Calculated properties

1. chalcopyrite BeSiAs2: MACE-MPA-0 (machine-learned potential) volume 19 Å^3/atom
2. Sr2ZrTiO6 [I4/m]: DFT-PBEsol lattice parameter a 5.618 Å, unit cell dimension c 8.085 Å
3. Zn2ZrTiO6 [C2/m]: DFT-PBE formation energy -2.4 eV/atom
4. Fe2CoNi [P4/mmm], (110) surface, 8.1 Å film: DFT-PBE workfunction 4.4 eV
5. h-MgO [P63/mmc], (10-10) surface, 12.1 Å film: HSE06@PBE E_vac − E_CBM 1.9 eV; vs observed: MgO (rocksalt, Fm-3m): electron affinity 0.85 eV (300 K)
6. GeSiO4 [Cmmm], (100) facet, 9.2 Å film: MACE-MPA-0 (machine-learned potential) surface energy γ 1.2 J/m2
7. BaZnSbF [P4/nmm], point defect In(Zn), 1 in 8: DFT-r2SCAN (remark: doubtful) net spin magnetic moment per cell 0.500 μB, maximum spin magnetic moment on a single atom 0.074 μB
8. Sn3Ge3N8 [R3], point defect C(N) (next to 3 Sn), 1 in 16: PBE0@PBE calculated width of the largest electronic gap close to E_F 2.186 eV, calculated occupied-unoccupied gap 2.186 eV, net spin magnetic moment per cell 1 μB, maximum spin magnetic moment on a single atom 0.235 μB
9. Ga4SbAs2P [P-42m]: PBEsol+D3(BJ) calculated band gap 0.2 eV
10. Ba3S2Se [P-6m2], La substituting for Ba (next to 3 S and 3 Se), 16.7% La: DFT-PBEsol (remark: doubtful) net spin magnetic moment per cell 0.500 μB, maximum spin magnetic moment on a single atom 0.125 μB
11. HfZr3O8 [P-42m]: GW (G0W0@PBE) calculated band gap 5.7 eV
12. PtSn4-type IrSn4, (001) facet, 6.3 Å film: rev-vdW-DF2 (remark: doubtful) density of electronic states g(E) within roughly 0.2 eV on either side of the Fermi level 0.879 states/eV per atom
13. Ga3Al3N5P [P3m1]: PBEsol+D3(BJ) density of electronic states g(E) within roughly 0.4 eV on either side of the Fermi level 0.057 states/eV per atom
14. RbBS3 [P21/c]: DFT (LDA) formation energy -0.9 eV/atom
15. SnGeSeTe [Cm], (010) facet, 4.2 Å film: DFT-PBEsol IP 4.6 eV
16. HfTiS2Se2 [Pm], nanosheet, 2 layers: PBE+D3(BJ) workfunction 5.5 eV
17. Zn3Cd5S4Se2Te2 [Cm]: DFT-r2SCAN ρ_calc 5.155 g cm⁻³, avg. NN distance r_NN 2.468 Å, lattice parameter a 13.74 Å, b lattice parameter 8.343 Å, unit cell dimension c 9.975 Å, conventional unit-cell parameter β 132.9 degrees
18. TiSTe [P3m1]: rVV10 lattice parameter a 3.622 Å, unit cell dimension c 6.310 Å, ρ_calc 4.807 g cm⁻³, avg. NN distance r_NN 2.560 Å, mean interlayer d-spacing 6.310 Å
19. WMoSe3Te [Pmn21], nanosheet, 2 layers: PBE+D3(BJ) avg. NN distance r_NN 2.564 Å, thickness between the outermost atoms 10.13 Å, mean interlayer d-spacing 6.560 Å
20. NiAl2 [Immm], (001) facet, 16.0 Å film: DFT-PBE surface energy γ 1.6 J/m2
21. SrMg3 [P63/mmc]: DFT-PBE calculated band gap 0.0 eV
22. MgSiN2 [R-3m], (11-20) facet, 8.5 Å film: PET-MAD-S 1.6 (machine-learned potential) surface energy γ 2.2 J/m2
23. ScTi2N3 [Immm]: TPSS (remark: doubtful: it includes the strain energy of another functional's geometry) formation energy -1.9 eV/atom
24. InAlSb2 [P3m1], (11-20) facet, 4.5 Å film: DFT (LDA) (remark: doubtful: it includes the strain energy of another functional's geometry) surface energy γ 0.5 J/m2
25. HCdOCl [P63mc]: DFT-r2SCAN calculated width of the largest electronic gap close to E_F 3.153 eV, calculated occupied-unoccupied gap 3.153 eV
26. B2NP [R3m], (11-20) facet, 8.7 Å film: optB88-vdW IP 5.1 eV
27. NbReSi4 [C2/m], (100) facet, 4.0 Å film: DFT-PBE density of electronic states g(E) within roughly 0.2 eV on either side of the Fermi level 1.005 states/eV per atom
28. B1 RbF, point defect Cs(Rb), 1 in 16: DFT-r2SCAN (remark: doubtful: it includes the strain energy of another functional's geometry) ΔE_sub 0.1 eV
29. InAlCTe [R3m], (11-20) surface, 5.8 Å film: DFT-PBE IP 4.7 eV
30. rhombohedral perovskite BiAlO3, (11-20) facet, 5.4 Å film: HSE06@PBE E_vac − E_CBM 1.9 eV
31. Janus SnSSe, nanosheet, 1 layer: PBE+D3 hole effective mass m_h* harmonically averaged over directions 0.355 m_e
32. Ga3Te2Se [Cm]: PBE+D3(BJ) volume 28 Å^3/atom